Simulation summary

The reaction Si-O + CH3OH → Si-OCH3 + H-O of one molecule with one Si-O bond in organosilica glass (SiCOH) with Si:CH3 = 3:2 (model composition Si₂₇C₁₈O₄₅H₅₄) (at one 1.62 Å bond picked as typical, with the attacked Si bonded to 4 O, and the leaving O to 2 Si at an angle of 145° to the bond, at the transition state) was studied in r2SCAN+rVV10 (remark: the glass is a bond-switching model), where its Bader charge of the attacked Si equals 3.25 e, its Bader charge of the leaving O equals -1.53 e, its Bader charge of the molecule's O equals -1.32 e and its Bader charge of the transferred H equals 0.65 e. Within DFT-HSE06, the arsenic-nitrogen pair (As(Si)–N(O)) in alpha-quartz silica in P3₂21, trigonal (charge +1, spin 1/2, about C1 symmetry, nucleus: O with 1 Si at 1.67 Å and 1 As at 1.68 Å, 2.78 Å from the atom with the most spin) is found to have an isotropic ¹⁷O hyperfine coupling a of -1.24 MHz, an axial ¹⁷O hyperfine coupling b (A∥ = a + 2b) of -3.88 MHz, a quadrupole coupling eQVzz/h of ¹⁷O of -8.85 MHz, a field-gradient asymmetry η of 0.21, a net spin on the atom (in its Voronoi cell) of 0.017 electrons and a net p spin on the atom (in its PAW sphere) of 0.016 electrons. wurtzite Al0.75Sc0.25N with Mg on 18.8% of the cation sites and compensating vacancies on 6.25% of the N sites (stress-free, one quasi-random Al27Sc12Mg9N45 cell) was studied in r2SCAN+rVV10 (remark: not checked against measurements), where its lattice constant a equals 3.346 Å and its lattice constant c equals 4.755 Å. the gas-phase reaction [SrMe2]2 → 2 SrMe2 was studied in ωB97M(2)//PBE0-D3(BJ) (remark: not checked against measurements), where its dissociation enthalpy at 298 K equals 227.6 kJ/mol. Within DFT-r2SCAN, a silicon-on-aluminum substitution in wurtzite aluminum nitride in P6₃mc, hexagonal (charge +1, C3v symmetry, atom: the defect's Si, with 4 N as neighbours) is found to have a single-atom (Einstein) wavenumber (stiffest axis, with all other atoms held) of 554 cm-1, a single-atom (Einstein) wavenumber (middle axis, with all other atoms held) of 554 cm-1 and a single-atom (Einstein) wavenumber (softest axis, with all other atoms held) of 538 cm-1. Within DFT (LDA), wurtzite AlN alloyed with Lu at 16.7% of the cation sites ((0001) film at -2% biaxial strain, one quasi-random Al40Lu8N48 cell) (remark: the same calculation in r2SCAN+rVV10 missed its lab check) is found to have an optical permittivity perpendicular to c of 4.97 and an optical permittivity along c of 5.17. the reaction Ti(N(CH3)2)3Cp(g) + 2 SiH2I2(g) → TiSi2(s) + CpH(g) + 3 CH3NCH2(g) + H2(g) + 4 HI(g) was studied in ωB97M-V with measured sublimation enthalpies and rev-vdW-DF2's formation energy of the solid (remark: this method missed its lab check), where its reaction enthalpy at 298 K equals 5.36 eV. An In atom (bonded to 7 O; 3.89 Å from the defect) at an O vacancy holding two H (charge 0; as two H on metals; the missing O was bonded to 1 In and 3 Zn; nearest metals Zn at 1.9 Å, Zn at 1.9 Å, In at 2.1 Å, Zn at 2.2 Å and In at 3.6 Å) in amorphous In-Ga-Zn-O (In:Ga:Zn = 5:1:6) was studied in DFT-r2SCAN (remark: such values missed their lab check, which had only other elements; a learned potential made the glass), where its quadrupole coupling C_Q of ¹¹⁵In equals 226 MHz and its field-gradient asymmetry η equals 0.13. CH₃NCH₂* on NiSi(010) (Ni/Si termination, cell with b < a < c) was studied in detailed balance with unit sticking on r2SCAN+rVV10//rev-vdW-DF2 (remark: the same calculation in rev-vdW-DF2 missed its lab check on binding energies), where its log10 of the desorption rate constant in s⁻¹ (200 °C) equals -11.1, its log10 of the desorption rate constant in s⁻¹ (300 °C) equals -6.0 and its log10 of the desorption rate constant in s⁻¹ (400 °C) equals -2.5. Within harmonic transition-state theory on rev-vdW-DF2, the reaction CH2CCHCHCHCHCC* → CH2CCHCH* + CHCHCC* on Si-terminated PtSi(011) (axes b < a < c) (remark: this method missed its lab check on barriers; a much lower path may exist) is found to have a log10 of the forward rate constant in s⁻¹ (200 °C) of -8.5, a log10 of the forward rate constant in s⁻¹ (300 °C) of -4.9, a log10 of the forward rate constant in s⁻¹ (400 °C) of -2.4 and a log10 of the backward rate constant in s⁻¹ (300 °C, per site at unit coverages) of -6.9. Within rev-vdW-DF2 with HSE06 band edges, a fluorine-on-oxygen substitution in HZO in P2₁, monoclinic (an ordered alloy, on the 2a site with 2 Zr + 1 Hf + 1 O neighbours at a mean 2.21 Å, with the pure elements as reservoirs) (remark: not checked against measurements) is found to have a formation energy with Fermi level in mid gap of -0.66 eV and a most stable charge with Fermi level in mid gap of 1 e. Within r2SCAN-D4//PBE0-D3(BJ), the gas-phase reaction Zr(OMe)3(OtBu) → Zr(OH)(OMe)3 + Me2C=CH2 (remark: not checked against measurements) is found to have an activation enthalpy at 298 K (one step) of 228.5 kJ/mol. NiZr₂P in P2₁/m, monoclinic (r2SCAN structure, axes b < a < c) was studied in LAK + Boltzmann transport with a constant mean free path (remark: not checked against measurements), where its transverse orbital magnetoresistance Δρ/ρ (averaged over three axes, with field times mean free path at 100 T nm) equals 1.6 %, its transverse orbital magnetoresistance Δρ/ρ (averaged over three axes, with field times mean free path at 1000 T nm) equals 43 %, its longitudinal orbital magnetoresistance Δρ/ρ (averaged over three axes, with field times mean free path at 100 T nm) equals 0.72 % and its longitudinal orbital magnetoresistance Δρ/ρ (averaged over three axes, with field times mean free path at 1000 T nm) equals 17 %. Mg on Al's site in a stack of amorphous Al2O3 between Ru(0001) electrodes (2.4 Å from the electrode's outer plane at interface 1, at a site bonded to 3 O + 2 Ru, 10.5×10¹³ per cm²) was studied in LAK (remark: one site in one model; not checked against measurements), where its formation energy at the electrode's Fermi level (against hcp Mg and fcc Al) equals 0.62 eV. Within DFT (LDA), Co-doped tetragonal (P42/nmc) ZrO₂ with Co on 6.25% of cation sites and compensating vacancies on 3.12% of O sites (stress-free, one quasi-random Zr30Co2O62 cell) (remark: the same calculation in r2SCAN+rVV10 missed its lab check) is found to have an energy relative to the polar Pca21 phase of -32.4 meV per formula unit. Within transition-state theory on rev-vdW-DF2//r2SCAN+rVV10, the reaction Ru(tmm)(CO)3 → Ru(tmm)(CO)2* + CO* (Ru(tmm)(CO)3 = tricarbonyl(trimethylenemethane)ruthenium) at a full inhibitor layer of benzenethiol (bound by PhSH → C6H5S* + ½ H2; 5.4 per nm²), less one molecule per cell, on Cu(111) (clean surface) (1.48 nm² cell, gas at 10 Pa) (remark: not checked against measurements; a higher saddle may lie on the way; a lower path may exist; the inhibitors move aside, over an unknown barrier; with estimated vibrations) is found to have a log10 of the rate constant of the reaction from the adsorbed state in s⁻¹ (250 °C) of -24.7.